{"compound": "WO on tetragonal WSi2(112) with Si termination", "method": "rev-vdW-DF2", "shortest W-Si distance (adsorbate W, surface Si) [angstrom]": 2.52, "shortest bond between an W atom of the adsorbate and an W atom of the surface [angstrom]": 3.28, "W–O bond distance in the adsorbate [angstrom]": 1.73}